Calculated properties

Calculations on the ordered Rb₀.₂Na₀.₈I (010) surface (C2/m, No. 12) (9.3 Å film) with HSE06 yield an electron affinity of 1.99 eV.
Calculations on the Na₂HgF₄ (010) surface (C2/m, No. 12) (6.8 Å film) with BEEF-vdW yield an electron affinity of 4.40 eV.
Calculations on the (010) surface of BeZnS2 (Cm) (5.4 Å film) with BEEF-vdW yield an electron affinity of 3.85 eV.
With r2SCAN, we obtain for the MgCd₂Hg₂Se₅ (100) surface (I-4m2, No. 119) (4.3 Å film) an electron affinity of 3.97 eV.
With PBEsol, we obtain for the (100) face of lithium zinc phosphate (LiZnPO₄) (I-4, No. 82) (4.7 Å film) an electron affinity of 3.68 eV.
With PBEsol, we obtain for the MgCd₂Hg₂S₅ (100) surface (I-4m2, No. 119) (4.1 Å film) an electron affinity of 4.07 eV.
Calculations on the KTlAu₂Te₂ (11-20) surface (P-3m1, No. 164) (11.6 Å film) with HSE06 yield an electron affinity of 3.43 eV.
With N12, we obtain for the Ca₂ZnNAs (010) surface (P2₁/m, No. 11) (5.7 Å film) an electron affinity of 2.61 eV.